HfTiS3Se (P3m1)
functional: r2SCAN+rVV10
remark: doubtful: the gap is so narrow that the bands may be inverted
effective mass of electrons: 0.74 m0